Computed values

We ran HSE on the neutral O_i defect in zircon-type ThSiO4 (36-atom simulation cell) and found that its calculated widest gap near the Fermi level is 6.665 eV and its calculated gap between filled and empty levels is 6.665 eV. We ran RPBE+D3 on the As_P defect in cubic InP (No. 216) (substituted fraction x = 1/16) and found that its calculated widest gap near the Fermi level is 0.730 eV and its calculated gap between filled and empty levels is 0.730 eV. In experiments on undoped InP (zinc-blende, F-43m), the band gap is 1.29 eV. When LaAlO3 (No. 140) is calculated with GGA-PBE, the calculated widest gap near the Fermi level is 3.566 eV and the calculated gap between filled and empty levels is 3.566 eV. Experimentally, LaAlO3 (perovskite) has a band gap of 5.6 eV (d-state bandgap). When MnZnO3 (No. 155) is calculated with DFT-LDA, the calculated widest gap near the Fermi level is 1.161 eV and the calculated gap between filled and empty levels is 1.161 eV. When the Zn_Al defect in Ga3AlAs4 (No. 23) (+0.5% (100) epitaxial strain, dopant fraction 1/4) is calculated with AM05, the calculated widest gap near the Fermi level is 0.600 eV and the calculated gap between filled and empty levels is 0.000 eV. When Ga0.75Al0.25As (alloy, F-43m) is measured, the band gap is 1.81 eV (film, 300 K, direct, reflectivity). When Ge substituting for P (site 1 of 2) in Al5P2As2Sb (Imm2) (1 in 6) is calculated with r²SCAN, the calculated widest gap near the Fermi level is 1.126 eV and the calculated gap between filled and empty levels is 0.000 eV. We ran HSE on the Se_Br defect in BeBr2 (No. 72) (substituted fraction x = 1/20) and found that its calculated widest gap near the Fermi level is 3.878 eV, its calculated gap between filled and empty levels is 2.288 eV, its net spin moment of the cell is 1 μB and its largest spin moment on one atom is 0.528 μB. When the Mg_In defect in Zn3InGaO6 (No. 160) (substituted fraction x = 1/4) is calculated with GGA-PBE, the calculated widest gap near the Fermi level is 1.240 eV and the calculated gap between filled and empty levels is 0.000 eV. Measurements on Zn3InGaO6 (amorphous) find an optical gap of 2.95 eV (298 K, nominal target composition, film Zn content differs, Tauc plot).